Simulation summary

Within vdW-DF3-opt2, MgCu2-type TmPt$_{2}$ (remark: 4f moments left out) is found to have a total magnetic moment per atom of 0.00 μ_B/atom. Within optB86b-vdW, gamma′-Fe$_{4}$N (space group Pm$\bar{3}$m) is found to have a total magnetic moment per atom of 1.94 μ_B/atom. As measured, it has a saturation moment per atom of 1.8 μB (approximate, magnetometer). CsGdHgSe$_{3}$ (space group Cmcm) was studied in optB86b-vdW (remark: in its own antiferromagnetic order), where its total magnetic moment per atom equals 0.00 μ_B/atom. double perovskite Ba$_{2}$YbTaO$_{6}$ was studied in RPBE, where its total magnetic moment per atom equals 0.10 μ_B/atom.